DFT results

Sb2FeGaO6 (R3)
functional: GGA-PBE
remark: not the ground state
unit-cell parameter a: 5.662 Å
lattice constant c: 14.58 Å
theoretical density: 5.725 g/cm³
mean distance to the closest neighbouring atom: 1.947 Å
mean bond length at the Sb site for 3-fold coordination: 2.053 Å

Mo1 Te2, sheet, parallel-stacked bilayer, Te on top of Te
functional: rev-vdW-DF2
unit-cell parameter a: 3.544 Å
mean distance to the closest neighbouring atom: 2.736 Å
vertical height h between the lowest and highest atoms: 11.46 Å
center-to-center interlayer distance: 7.831 Å

S1 Se1 Sn1, sheet, bilayer, 0° twist, Se atop Sn
functional: r2SCAN+D3(BJ)
unit-cell parameter a: 3.740 Å
mean distance to the closest neighbouring atom: 2.626 Å
vertical height h between the lowest and highest atoms: 9.243 Å
center-to-center interlayer distance: 6.205 Å

Cu1 I1, sheet, 180°-twisted bilayer, I-on-I stacking
functional: PBE+D3(BJ)
unit-cell parameter a: 4.078 Å
mean distance to the closest neighbouring atom: 2.592 Å
vertical height h between the lowest and highest atoms: 11.57 Å
center-to-center interlayer distance: 7.712 Å

I2 Mg1, sheet, 2L, θ = 0°, I aligned over a deeper I atom
functional: PBE+D3(BJ)
unit-cell parameter a: 4.124 Å
mean distance to the closest neighbouring atom: 2.913 Å
vertical height h between the lowest and highest atoms: 10.21 Å
center-to-center interlayer distance: 6.849 Å

Ge2 S5 Sb2, sheet, 2L, θ = 0°, S aligned over a deeper S atom
functional: r2SCAN+rVV10
unit-cell parameter a: 3.847 Å
mean distance to the closest neighbouring atom: 2.668 Å
vertical height h between the lowest and highest atoms: 28.24 Å
center-to-center interlayer distance: 15.55 Å

Bi2 Te3, sheet, 2L, θ = 0°, Te aligned over a deeper Te atom
functional: PBE+D3(BJ)
unit-cell parameter a: 4.354 Å
mean distance to the closest neighbouring atom: 3.093 Å
vertical height h between the lowest and highest atoms: 17.71 Å
center-to-center interlayer distance: 10.16 Å

ordered AlTe0.5Se0.5, sheet, bilayer, 0° twist, Se atop Te
functional: PBE+D3(BJ)
unit-cell parameter a: 3.898 Å
mean distance to the closest neighbouring atom: 2.549 Å
vertical height h between the lowest and highest atoms: 14.02 Å
center-to-center interlayer distance: 8.993 Å

TiNbMo2 (C2/m)
functional: GGA-PBE
unit-cell parameter a: 5.629 Å
unit-cell parameter b: 8.830 Å
lattice constant c: 2.826 Å
theoretical density: 8.430 g/cm³
mean distance to the closest neighbouring atom: 2.724 Å
lattice angle β of the conventional cell: 111.1 °

Te2 Zr1, sheet, parallel-stacked bilayer, Te on top of Te
functional: PBE+D3(BJ)
unit-cell parameter a: 3.885 Å
mean distance to the closest neighbouring atom: 2.893 Å
vertical height h between the lowest and highest atoms: 11.04 Å
center-to-center interlayer distance: 7.380 Å

Bi3N4, sheet, two layers, turned 180°, N over Bi
functional: PBE+D3(BJ)
unit-cell parameter a: 3.546 Å
mean distance to the closest neighbouring atom: 2.319 Å
vertical height h between the lowest and highest atoms: 18.00 Å
center-to-center interlayer distance: 9.811 Å

ordered AlSe0.5S0.5, sheet, bilayer, one layer rotated by 180°, Se directly above S
functional: PBE+D3(BJ)
unit-cell parameter a: 3.635 Å
mean distance to the closest neighbouring atom: 2.383 Å
vertical height h between the lowest and highest atoms: 13.37 Å
center-to-center interlayer distance: 8.546 Å

ordered Hf0.5Zr0.5N (No. 12)
functional: GGA-PBE
unit-cell parameter a: 10.71 Å
unit-cell parameter b: 3.232 Å
lattice constant c: 5.607 Å
theoretical density: 10.35 g/cm³
mean distance to the closest neighbouring atom: 2.271 Å
lattice angle β of the conventional cell: 100.1 °

YNbO4 (P21)
functional: GGA-PBE
unit-cell parameter a: 5.236 Å
unit-cell parameter b: 5.211 Å
lattice constant c: 5.417 Å
theoretical density: 5.583 g/cm³
mean distance to the closest neighbouring atom: 2.012 Å
lattice angle β of the conventional cell: 98.33 °
lab value: YNbO4 (β-fergusonite, C2/c): density = 5.57 g/cm³ (calculated from cell)

ordered In0.5Ga0.5S0.5Se0.5, sheet
functional: PBE+D3(BJ)
unit-cell parameter a: 3.799 Å
mean distance to the closest neighbouring atom: 2.514 Å
vertical height h between the lowest and highest atoms: 5.051 Å

As1 Co1 Cu1 Ga1 (No. 31)
functional: GGA-PBE
unit-cell parameter a: 3.361 Å
unit-cell parameter b: 5.752 Å
lattice constant c: 5.896 Å
theoretical density: 7.784 g/cm³
mean distance to the closest neighbouring atom: 2.359 Å
mean bond length at the Ga site for 8-fold coordination: 2.643 Å

ordered In0.5Ga0.5S, sheet, two stacked monolayers, same orientation, sulfur over hollow sites
functional: PBE+D3(BJ)
unit-cell parameter a: 3.727 Å
mean distance to the closest neighbouring atom: 2.447 Å
vertical height h between the lowest and highest atoms: 12.87 Å
center-to-center interlayer distance: 7.920 Å

La1 Na1 O6 Ti2 (No. 123)
functional: GGA-PBEsol
unit-cell parameter a: 3.851 Å
lattice constant c: 7.793 Å
theoretical density: 5.082 g/cm³
mean distance to the closest neighbouring atom: 2.077 Å
mean bond length at the Ti site for 6-fold coordination: 1.940 Å

S2 Sn1, sheet, bilayer, one layer rotated by 180°, S over deeper-lying S
functional: PBE+D3(BJ)
unit-cell parameter a: 3.659 Å
mean distance to the closest neighbouring atom: 2.580 Å
vertical height h between the lowest and highest atoms: 8.820 Å
center-to-center interlayer distance: 5.857 Å

SrEuSi4 (I-4m2)
functional: GGA-PBEsol
unit-cell parameter a: 4.282 Å
lattice constant c: 13.65 Å
theoretical density: 4.670 g/cm³
mean distance to the closest neighbouring atom: 2.578 Å
mean bond length at the Eu site for 12-fold coordination: 3.189 Å

NbS2, sheet, two layers, parallel, S over S
functional: PBE+D3(BJ)
unit-cell parameter a: 3.305 Å
mean distance to the closest neighbouring atom: 2.466 Å
vertical height h between the lowest and highest atoms: 9.493 Å
center-to-center interlayer distance: 6.356 Å

ordered Sn0.5Ge0.5P0.5As0.5 (No. 8)
functional: GGA-PBEsol
unit-cell parameter a: 6.994 Å
unit-cell parameter b: 3.745 Å
lattice constant c: 6.996 Å
theoretical density: 5.945 g/cm³
mean distance to the closest neighbouring atom: 2.546 Å
lattice angle β of the conventional cell: 115.0 °

C3 Si2 Ti1 (No. 186)
functional: r²SCAN
unit-cell parameter a: 3.146 Å
lattice constant c: 15.73 Å
theoretical density: 3.449 g/cm³
mean distance to the closest neighbouring atom: 1.912 Å
mean bond length at the Ti site for 4-fold coordination: 2.011 Å

Cl1 Zr1, sheet, bilayer, one layer rotated by 180°, Cl directly above Zr
functional: PBE+D3(BJ)
unit-cell parameter a: 3.396 Å
mean distance to the closest neighbouring atom: 2.622 Å
vertical height h between the lowest and highest atoms: 14.74 Å
center-to-center interlayer distance: 8.874 Å